Calculated properties

| Formula | Symmetry | Theory | B0 [GPa] |
|---|---|---|---|
| ZrTa2NbN4 | P-6m2 | PBEsol | 330 |
| Cr4FeIr4 | Imm2, no. 44 | r2SCAN | 322 |
| MnPt4CoNi3 | Imm2, no. 44 | SevenNet-0 (machine-learned potential) | 205 |
| V5W4Cr | P4/mmm | PET-OMat-S (machine-learned potential) | 230 |
| CaMg5La2 | I4/mmm, no. 139 | PBEsol | 32 |
| Mn2Rh3Sb | P-3m1, no. 164 | MACE-MPA-0 (machine-learned potential) | 191 |
| BaSr3La2O6 | C2, no. 5 | MACE-MPA-0 (machine-learned potential) | 67 |
| Al11InP2Sb10 | Amm2, no. 38 | MACE-MPA-0+D3(BJ) (machine-learned potential) | 63 |
| Nb5S4 | I4/m, no. 87 | PBEsol | 148 |
| CdHg3S2TeSe | Amm2, no. 38 | Stillinger-Weber (force field) | 55 |
| LaRh2B2N | I4/mmm, no. 139 | PET-OMat-S (machine-learned potential) | 193 |
| Y2ScGe2 | P4/mbm, no. 127 | PBEsol | 84 |
| TiRu2Si | Fm-3m, no. 225 | SevenNet-l3i5 (machine-learned potential) | 266 |
| TaNbRu | Fmm2 | PBEsol | 243 |
| CdZnHg2STe3 | Amm2 | MACE-MPA-0 (machine-learned potential) | 39 |
| Zr4As3N | Pm-3m, no. 221 | PET-OMAD-S (machine-learned potential) | 138 |
| HfTa2Mn3 | P4/mmm | MACE-MPA-0 (machine-learned potential) | 223 |
| Zr3C | R-3m | PET-MAD-S 1.6 (machine-learned potential) | 103 |
| VCrFeSi | F-43m, no. 216 | PBEsol | 251 |
| Sc2Zr2Se3S3 | Pm, no. 6 | SevenNet-0 (machine-learned potential) | 32 |
| CrPdAgAu | Pmmm, no. 47 | r2SCAN | 133 |
| Pt6NiZn2 | Fmmm, no. 69 | PET-OMat-S (machine-learned potential) | 204 |
| HgZn4S3Se2 | Imm2, no. 44 | Stillinger-Weber (force field) | 76 |
| La6CN2O3 | C2/m, no. 12 | PBEsol | 129 |